6-atom Mn cluster on TiN(111) capped by 1 ML O occupying the N sites of the following layer, lowest-energy isomer identified, without surface reaction
functional: DFT (PBEsol)
remark: the same calculation in r2SCAN+rVV10 missed its lab check; a larger cell may hold a lower, longer shape; an idealized termination
energy per atom to break the cluster up completely into isolated adatoms on the surface: -0.19 eV
detachment energy of one atom to an isolated adatom: -0.07 eV
average energy per atom needed to remove all atoms of the cluster from the surface to vacuum as free atoms: 2.84 eV
reaction energy for dissociation into adsorbed fragments of 4 and 2 atoms: 0.16 eV
reaction energy for dissociation into adsorbed fragments of 3 and 3 atoms: -0.04 eV

5-atom Mg cluster on hydroxylated α-Al₂O₃(0001), with 15.3 bridging OH per nm², lowest-energy isomer identified, without surface reaction
functional: rev-vdW-DF2
remark: the same calculation in r2SCAN+rVV10 missed its lab check
energy per atom to break the cluster up completely into isolated adatoms on the surface: 0.26 eV
per-atom energy with the bulk metal as zero: 0.70 eV
average energy per atom needed to remove all atoms of the cluster from the surface to vacuum as free atoms: 0.68 eV
reaction energy for dissociation into adsorbed fragments of 3 and 2 atoms: 0.91 eV

3-atom palladium cluster on the (111) surface of iridium, lowest-energy isomer identified, without surface reaction
functional: DFT (PBEsol)
remark: the same calculation in r2SCAN+rVV10 missed its lab check
energy per atom to break the cluster up completely into isolated adatoms on the surface: 0.21 eV
detachment energy of one atom to an isolated adatom: 0.42 eV
per-atom energy with the bulk metal as zero: 0.27 eV
average energy per atom needed to remove all atoms of the cluster from the surface to vacuum as free atoms: 4.18 eV

a 5-atom Sb cluster on Al(111), lowest form found, unreacted with the surface
functional: DFT (PBEsol)
remark: the same calculation in r2SCAN+rVV10 missed its lab check; a cluster changed between flat and heaped in this method
energy per atom to break the cluster up completely into isolated adatoms on the surface: -0.16 eV
detachment energy of one atom to an isolated adatom: -0.13 eV
average energy per atom needed to remove all atoms of the cluster from the surface to vacuum as free atoms: 3.41 eV
reaction energy for dissociation into adsorbed fragments of 3 and 2 atoms: -0.17 eV

Sn_6 on clean Ge(100)-p(2×2) with buckled dimers, lowest-energy isomer identified, without surface reaction
functional: DFT (PBEsol)
remark: the same calculation in r2SCAN+rVV10 missed its lab check; a larger cell may hold a lower, longer shape; rests on an intact structure that is metastable against reacting with the surface; the flat form isn't level
energy per atom to break the cluster up completely into isolated adatoms on the surface: 0.37 eV
detachment energy of one atom to an isolated adatom: 0.41 eV
reaction energy for dissociation into adsorbed fragments of 4 and 2 atoms: -0.09 eV
reaction energy for dissociation into adsorbed fragments of 3 and 3 atoms: -0.09 eV

Zn 3-atom cluster on α-cristobalite SiO₂(101) with 4.9 F per square nanometre, lowest-energy isomer identified, without surface reaction
functional: rev-vdW-DF2
remark: the same calculation in r2SCAN+rVV10 missed its lab check; the flat form isn't level
energy per atom to break the cluster up completely into isolated adatoms on the surface: 0.03 eV
detachment energy of one atom to an isolated adatom: 0.08 eV
per-atom energy with the bulk metal as zero: 0.96 eV
average energy per atom needed to remove all atoms of the cluster from the surface to vacuum as free atoms: 0.14 eV

Bi_4/TiO₂(110) (rutile, clean surface), lowest-energy isomer identified, without surface reaction
functional: rev-vdW-DF2
remark: the same calculation in r2SCAN+rVV10 missed its lab check; depends on the slab's thickness
energy per atom to break the cluster up completely into isolated adatoms on the surface: 1.35 eV
detachment energy of one atom to an isolated adatom: 1.62 eV
average energy per atom needed to remove all atoms of the cluster from the surface to vacuum as free atoms: 2.46 eV
reaction energy for dissociation into adsorbed fragments of 2 and 2 atoms: 2.06 eV

adsorbed Mg6 cluster on the basal plane of monolayer 1T-PtSe₂, lowest-energy isomer identified, without surface reaction
functional: HSE06+D3(BJ)//r2SCAN+rVV10
remark: the same calculation in r2SCAN+rVV10 missed its lab check; a larger cell may hold a lower, longer shape; rests on an intact structure that is metastable against reacting with the surface
energy per atom to break the cluster up completely into isolated adatoms on the surface: 0.37 eV
average energy per atom needed to remove all atoms of the cluster from the surface to vacuum as free atoms: 1.27 eV
reaction energy for dissociation into adsorbed fragments of 4 and 2 atoms: 0.92 eV

Al_2 on clean GaN(101̄0), lowest-energy isomer identified, without surface reaction
functional: rev-vdW-DF2
remark: the same calculation in r2SCAN+rVV10 missed its lab check; the intact adatom is only metastable
energy per atom to break the cluster up completely into isolated adatoms on the surface: 0.30 eV
detachment energy of one atom to an isolated adatom: 0.60 eV

Bi_3 on clean ZrN(100), lowest-energy isomer identified, without surface reaction
functional: r2SCAN+rVV10
remark: this method missed its lab check
energy per atom to break the cluster up completely into isolated adatoms on the surface: -0.08 eV
detachment energy of one atom to an isolated adatom: 0.08 eV
average energy per atom needed to remove all atoms of the cluster from the surface to vacuum as free atoms: 2.91 eV

Bi_2 on clean RuAl(110), lowest-energy isomer identified, without surface reaction
functional: r2SCAN+rVV10
remark: this method missed its lab check; the program warned about an electronic state; the slab's magnetism may be an artefact; a cluster changed between flat and heaped in this method
energy per atom to break the cluster up completely into isolated adatoms on the surface: 0.02 eV
detachment energy of one atom to an isolated adatom: 0.04 eV
average energy per atom needed to remove all atoms of the cluster from the surface to vacuum as free atoms: 3.89 eV

Al_5 on clean TiC(100), lowest-energy isomer identified, without surface reaction
functional: r2SCAN+rVV10
remark: this method missed its lab check; a larger cell may hold a lower, longer shape
energy per atom to break the cluster up completely into isolated adatoms on the surface: 0.84 eV
detachment energy of one atom to an isolated adatom: 0.66 eV
per-atom energy with the bulk metal as zero: 0.02 eV
average energy per atom needed to remove all atoms of the cluster from the surface to vacuum as free atoms: 3.71 eV
reaction energy for dissociation into adsorbed fragments of 3 and 2 atoms: 2.22 eV